Simulation summary

Crystal; System; Method; Remark; Result
am-SiO2 with a surface concentration of 4.1 Si-CH3 moieties per nm²; "Zr atom (in a molecule with no bond to the surface; bonded to 3 N and 5 C) of intact adsorbed ZrCp(NMe2)3, 0.69 nm⁻² coverage"; r2SCAN ΔSCF on r2SCAN+rVV10 geometries; "its lab check passed, but had no case like this; one small patch, and a learned potential made the glass; its calibration, in a metal, may not carry over; less sure for a transition metal in a compound"; BE(Zr 3d5/2) relative to E_vac of the surface prior to adsorption (single-line experimental calibration) 184.78 eV
hydroxyl-covered monoclinic ZrO2(-111) with a bridging OH density of 4.5 × 10¹⁴ cm⁻²; "surface Zr atom (bonded to 6 O, and to N of the adsorbate; 1.5 Å below the adsorbate-free surface's top heavy atom; one of 2 alike) beside the adsorbed product of the step O-H* + Zr(NEtMe)4 → O-Zr(NEtMe)3* + HNEtMe, 0.75 nm⁻² coverage"; r2SCAN ΔSCF on r2SCAN+rVV10 geometries; "its lab check passed, but had no case like this; its calibration, in a metal, may not carry over; the product may have lower forms; less sure for a transition metal in a compound"; BE(Zr 3d5/2) relative to E_vac of the surface prior to adsorption (single-line experimental calibration) 186.07 eV
a-InGaZnO4 with OH coverage of 6.9 nm⁻²; Zr atom (bonded to 3 N and 5 C, and to O of the surface) of intact adsorbed ZrCp(NMe2)3, 0.86 nm⁻² coverage; HSE06 ΔSCF on r2SCAN+rVV10 geometries; "its lab check passed, but had no case like this; one small patch, and a learned potential made the glass; the surface is metastable, as it has a lower form; its calibration, in a metal, may not carry over; at best metastable, as a reacted form is lower; less sure for a transition metal in a compound"; BE(Zr 3d5/2) relative to E_vac of the surface prior to adsorption (single-line experimental calibration) 186.57 eV
fully oxygen-covered TiN(111), with the O adatoms extending the N sublattice and a third of them carrying H; Zr atom (bonded to 4 Cl, and to O of the surface) of intact adsorbed ZrCl4, 1.08 nm⁻² coverage; RPBE ΔSCF on r2SCAN+rVV10 geometries; "its lab check passed, but had no case like this; an idealized termination; its calibration, in a metal, may not carry over; less sure for a transition metal in a compound"; Zr 3d5/2 binding energy (referenced to the Fermi level, calibrated to one measured line) 181.39 eV
clean NiAl(110) surface; Zr atom (bonded to 4 N, and to Ni of the surface) of intact adsorbed Zr(NMe2)4, 1.08 nm⁻² coverage; RPBE ΔSCF on r2SCAN+rVV10 geometries; "its lab check passed, but had no case like this; its calibration, in a metal, may not carry over; less sure for a transition metal in a compound"; Zr 3d5/2 binding energy (referenced to the Fermi level, calibrated to one measured line) 180.20 eV
hydroxylated alpha-phase Al2O3 (0001) with 15.3 × 10¹⁴ bridging OH groups per cm²; "Zr atom (in Cl3Zr; bonded to 3 Cl, and to 3 O of the surface) of the adsorbed product of the step O-H* + ZrCl4 → O-ZrCl3* + HCl, 0.73 nm⁻² coverage"; HSE06 ΔSCF on r2SCAN+rVV10 geometries; "its lab check passed, but had no case like this; its calibration, in a metal, may not carry over; the product may have lower forms; less sure for a transition metal in a compound"; BE(Zr 3d5/2) relative to E_vac of the surface prior to adsorption (single-line experimental calibration) 186.32 eV
Si0.5Ge0.5(100)-(2×1), with one H on each dimer atom; Zr atom (bonded to 4 Cl and H) of intact adsorbed ZrCl4, coverage 0.82 per nm²; HSE06 ΔSCF on r2SCAN+rVV10 geometries; "its lab check passed, but had no case like this; one random arrangement of the alloy; its calibration, in a metal, may not carry over; less sure, as electrons probably drifted into a level that the hole pulls down; less sure for a transition metal in a compound"; BE(Zr 3d5/2) relative to E_vac of the surface prior to adsorption (single-line experimental calibration) 187.31 eV
bare (0001) face of beta-Si3N4; Zr atom (bonded to 4 Cl, and to 3 N of the surface) of intact adsorbed ZrCl4, 0.67 nm⁻² coverage; PBEsol ΔSCF on r2SCAN+rVV10 geometries; "its lab check passed, but had no case like this; the surface is metastable, as it has a lower form; its calibration, in a metal, may not carry over; less sure, as electrons probably drifted into a level that the hole pulls down; less sure for a transition metal in a compound"; BE(Zr 3d5/2) relative to E_vac of the surface prior to adsorption (single-line experimental calibration) 187.17 eV